Calculated properties

[r²SCAN] La3WO6(BO3) in P6_3: wavenumber of the most intense infrared band = 1286 cm⁻¹, integrated IR intensity (strongest peak) = 2476 km/mol, ΣI_IR = 13930 km/mol, largest ω_LO among the polar modes = 1321 cm⁻¹
[r2SCAN+rVV10 and r2SCAN] Ba2CaSnSe4 in P2/m: wavenumber of the most intense infrared band = 110 cm⁻¹, integrated IR intensity (strongest peak) = 443 km/mol, ΣI_IR = 2287 km/mol, largest ω_LO among the polar modes = 213 cm⁻¹